Simulation summary

* Al_Ga+F near the a-SiO2/a-InGaZnO4 interface (model 2), at a depth of 6.4 Å in amorphous InGaZnO4 from interface 1: TASK (remark: one site in one model; a metastable level in HSE06; the glass itself may hold the carrier; the passivant doesn't stay bonded at the defect; includes a wider rearrangement of the stack; its depth differs with its charge; the same calculation in HSE06 missed its lab check) transition level above valence band of amorphous InGaZnO4 (+1/0) 0.49 eV
* oxygen vacancy near the a-Al2O3/a-InGaZnO4 interface, 5.1 Å deep in the a-Al2O3 layer measured from interface 2, bonded to 3 Al: r²SCAN (remark: one site in one model; one charge is only metastable; the same calculation in HSE06 missed its lab check) transition level above valence band of amorphous InGaZnO4 (+1/0) 2.29 eV